Crystal & Symmetry & System & Theory & Theoretical VBM–CBM gap [eV] & lab value \\
\hline
HfS3 & - & sheet, +2.4% biaxial strain in its plane & HSE06 & 2.10 & - \\
10H-SiC & P3m1 & +1.2% uniaxial strain along [1-100] & r2SCAN & 2.30 & unstrained SiC (phase not stated): band gap 3.0 eV (indirect) \\
Nb1 O4 Sb1 & Pnna, No. 52 & - & HSE06@PBE & 3.96 & Nb1 O4 Sb1 (Pna21): band gap 3.1 eV (powder) \\
Cl4 Cu1 In1 & P2/m, No. 10 & at 4 GPa & B3LYP & 2.52 & - \\